{"compound": "zinc-blende GaN", "space_group": "F-43m", "system": "-0.75% biaxial strain in the (001) plane", "method": "DFT (LDA)", "remark": "doubtful: it includes the strain energy of another functional's geometry", "strain energy Es [meV/atom]": -4.680}
{"compound": "Ru2PtNi", "space_group": "P4mm, no. 99", "system": "+1.2% biaxial strain in the (001) plane", "method": "DFT (PBE)", "average DOS within approximately ±0.2 eV of the Fermi level [states/eV per atom]": 1.309, "average Fermi velocity [10⁵ m/s]": 3.509, "strain energy Es [meV/atom]": 4.418, "direction-averaged in-plane stress σip (positive for tension) [GPa]": 4.277}
{"compound": "boron nitride", "system": "2D form, +2.25% biaxial strain in its plane", "method": "DFT (PBEsol)", "ionization potential (IP) [eV]": 5.98}
{"compound": "In3AlGa2P3As3", "space_group": "P31c, no. 159", "method": "GFN1-xTB (tight binding)", "energy relative to the P31m ordering with 67% unlike pairs [meV/atom]": -0.419}
{"compound": "W5Mo2N7", "space_group": "P-6m2", "system": "+2% uniaxial strain along [0001], other dimensions held", "method": "DFT (r2SCAN)", "mean nearest-neighbour distance [angstrom]": 2.182, "min. N–1NN distance [angstrom]": 2.142, "d_max from N to its first coordination shell [angstrom]": 2.298}
{"compound": "GaAl2N3", "space_group": "P3m1, no. 156", "method": "DFT (LDA)", "harmonic average of the effective mass of holes over crystal directions [mₑ]": 0.704}
{"compound": "InGaN2", "space_group": "P3m1, no. 156", "system": "+2% uniaxial strain along [11-20]", "method": "DFT (PBE)", "a-axis length [angstrom]": 3.398, "c-axis lattice parameter [angstrom]": 16.62, "volumetric mass density [g/cm³]": 6.287, "mean nearest-neighbour distance [angstrom]": 2.030, "min. Ga–1NN distance [angstrom]": 1.949, "d_max from Ga to its first coordination shell [angstrom]": 2.069}
{"compound": "TaNbN2", "space_group": "P-6m2, no. 187", "method": "SCAN", "average DOS within approximately ±0.2 eV of the Fermi level [states/eV per atom]": 0.051}
{"compound": "WVS2Te2", "space_group": "P3m1", "system": "+4.5% biaxial strain in the (0001) plane, other dimensions held", "method": "r2SCAN+rVV10", "remark": "doubtful: it includes the strain energy of another functional's geometry", "strain energy Es [meV/atom]": 13.03}
{"compound": "Sc2InAlN4", "space_group": "R-3m, no. 166", "system": "-2% uniaxial strain along [0001]", "method": "DFT (PBEsol)", "lowest zone-center optical phonon frequency (negative if imaginary) [cm⁻¹]": 126.0, "mean electronic dielectric constant ε∞": 8.482, "static refractive index n(0) averaged over directions": 2.912, "birefringence (ne − no)": -0.073}
{"compound": "defect chalcopyrite zinc gallium selenide", "space_group": "I-4, no. 82", "system": "-2% biaxial strain in the (001) plane", "method": "DFT (PBEsol)", "electron effective mass m* [mₑ]": 0.13}
{"compound": "TiNbMo2", "space_group": "Fm-3m, no. 225", "method": "DFT (r2SCAN)", "mean atomic volume [Å3/atom]": 16.2}
{"compound": "RuCuAl12", "space_group": "Amm2, no. 38", "method": "DFT (PBEsol)", "a-axis length [angstrom]": 8.818, "lattice constant b [angstrom]": 7.507, "c-axis lattice parameter [angstrom]": 6.606, "volumetric mass density [g/cm³]": 3.709, "mean nearest-neighbour distance [angstrom]": 2.558, "min. Ru–1NN distance [angstrom]": 2.498}
{"compound": "WMo3S8", "system": "sheet, +4.5% uniaxial strain along a shortest lattice vector, other dimensions held", "method": "DFT (r2SCAN)", "calculated lowest direct band-gap energy E_dir [eV]": 1.543}
{"compound": "Ca2TeO5", "space_group": "C2/c, no. 15", "method": "SevenNet-0 (machine-learned potential)", "lowest zone-center optical phonon frequency (negative if imaginary) [cm⁻¹]": 75.43}
{"compound": "Mn3TlO4", "space_group": "Fm-3m, no. 225", "method": "DFT (r2SCAN)", "largest local spin magnetic moment μ_spin [Bohr magnetons]": 4.020}